First-principles data

1. In4Al2PAs5 in P3m1, no. 156: DFT (r2SCAN) m_e* 0.07 m_e
2. Na2CdSnSe4 in I-4, no. 82: hybrid DFT (HSE06) calculated smallest direct gap 2.308 eV
3. InAl4PAs4 in R3m, no. 160, +3% biaxial strain in the (0001) plane: DFT (PBEsol) strain energy per atom 18.75 meV/atom, mean biaxial stress (tension positive) 4.122 GPa
4. Cd2Y6Ga3Si in I4mm, no. 107: DFT (PBEsol) bulk modulus B_0 70 GPa
5. ZrNb3C3 in R3m, no. 160: PET-OMat-S (machine-learned potential) cell volume per atom 13 Å3/atom
6. Al7PAs6 in R3m, no. 160: DFT (r2SCAN) lowest optical phonon frequency at Γ (imaginary shown as negative) 43.85 cm⁻¹, isotropic average of the lattice thermal conductivity tensor at 300 K 62.40 W m-1 K-1, κ_L perpendicular to c at 300 K 69.32 W m-1 K-1, κ_L along the c axis at 300 K 48.58 W m-1 K-1, direction-averaged lattice contribution to the thermal conductivity at 300 K with every element isotopically pure 62.40 W m-1 K-1
7. BaCaPBr in R3m, no. 160, on the lattice of BaCaPCl: DFT (PBEsol) calculated smallest direct gap 1.240 eV
8. CaPd2PGe in I4mm: DFT (PBEsol) (remark: without LO-TO splitting) highest phonon wavenumber at q = 0 (without LO–TO splitting) 328 cm⁻¹
9. ScInS2 in P6_3/mmc, no. 194: mBEEF (remark: doubtful: it includes the strain energy of another functional's geometry) E_form -1.4 eV/atom
10. In3Ga2P4As in Imm2, no. 44, -1.5% biaxial strain in the (001) plane: DD-r2SCANH calculated smallest direct gap 1.494 eV
11. CaS2 in Immm, no. 71: N12 lowest optical phonon frequency at Γ (imaginary shown as negative) 140.4 cm⁻¹, average high-frequency dielectric constant 5.105, polarization-averaged long-wavelength refractive index 2.260
12. Ca3RhC4 in C2/m, no. 12: DFT (PBEsol) cell volume per atom 16 Å3/atom